Calculated properties

r2SCAN+rVV10 predicts that Ti₃Ta₃V₂C₄ (No. 156) has a mean density of states in a window of roughly ±0.4 eV centred on EF of 0.544 states/eV per atom, an electron spin polarization in an energy window around EF of 23.81 % and a maximum local spin moment of 1.942 μ_B.

PET-MAD-S 1.6 (machine-learned potential) predicts that an As dopant on a Si site (As(Si)) (site 2 of 4) in TiNi₃Si₈ (No. 12) (1 in 24) has an energy of substitution of 1.0 eV.

HSE gives the (010) facet of Mg₅CdS₆ (No. 12) (11.1 Å film) a ⟨dNN⟩ of 2.496 angstrom, a slab thickness between the outermost nuclei of 9.509 angstrom and a minimum interatomic distance of 2.438 angstrom.

GGA-PBEsol gives Cl substituting for O (next to 2 Ge and 1 Ti) in TiGeO4 (Pmc21) (1 in 16) a mean distance between the dopant and its 3 nearest neighbours of 2.570 angstrom and a change in cell volume per atom of 13.92 %.

PBEsol+DMFT predicts that PdNi2P (Cmcm) has a largest local d moment surviving at long times in the paramagnet of 0.054 μ_B, a largest unscreened (instantaneous) d-shell local moment of 0.988 μ_B and a mass enhancement m*/m of 1.273.

GAM gives a Cu dopant on an Au site (Cu(Au)) in Pd₃AuZn₄ (No. 123) (1 in 4) (remark: doubtful: it includes the strain energy of another functional's geometry) an energy of substitution of 0.2 eV.

WC predicts that ordered BiSeI₀.₅Cl₀.₅ (No. 31) (remark: doubtful: it includes the strain energy of another functional's geometry) has an E_mix (ref. BiSeI and BiSeCl, both Pnma) of 16.80 meV/atom.

rVV10 predicts that RhNi₃Se₈ (No. 164) has a formation energy from the elements of -0.3 eV per atom.